Within HSE06 on r2SCAN geometries, an In atom (with a share of the trapped electrons; neighbours O at 2.20, 2.21, 2.31, 2.34 and 2.39 Å; nearest metal Zn at 2.95 Å; 2.98 Å from the defect) at interstitial H (charge -1; as a hydroxyl; nearest metals Zn at 2.4 Å, Zn at 2.4 Å, Zn at 2.5 Å, Ga at 2.8 Å and In at 3.0 Å) in amorphous In-Ga-Zn-O (In:Ga:Zn = 1:1:2) (remark: such values missed their lab check, which had only other elements; a learned potential made the glass; it may ionize in a larger cell; metals trap two of the electrons, and in HSE06 such forms are almost never as stable as charge +1; the sign means little, as η is near 1) is found to have a quadrupole coupling constant C_Q of ¹¹⁵In of -141 MHz and an electric field gradient asymmetry parameter of 0.88.
An In atom (bonded to 6 O; 3.44 Å from the defect) at interstitial H (charge +1; as a hydroxyl; nearest metals In at 2.5 Å, Ga at 2.6 Å, Ga at 2.7 Å, Zn at 2.7 Å and In at 3.0 Å) in amorphous InGaZnO4 was studied in DFT-r2SCAN (remark: such values missed their lab check, which had only other elements; a learned potential made the glass), where its quadrupole coupling constant C_Q of ¹¹⁵In equals 164 MHz and its electric field gradient asymmetry parameter equals 0.80.